First-principles data

Q: What does r²SCAN+rVV10 give for Cs2TiNiH6 in P4/mmm?
A: The calculated VBM–CBM gap is 0.00 eV.

Task: estimate the r²SCAN's bands fitted to HSE06's (with spin-orbit coupling) result for sulvanite-type Cu3TaSe4 (temperature: 300, bands: hse06, carriers: electrons, doping: 19).
Answer: HSE06 band gap of the underlying bands, including spin–orbit coupling 2.49 eV

Task: estimate the HSE06 hybrid DFT result for CHAsO in P3m1.
Answer: calculated minimum direct band gap 3.54 eV

Task: estimate the r2SCAN meta-GGA result for SrCu2Si2 in I4/mmm.
Answer: calculated density 5.21 g/cc, formation energy ΔE_cp relative to the most competing phases 16 meV per atom, cohesive energy 4.16 eV/atom and N(E_F) 0.31 per eV per atom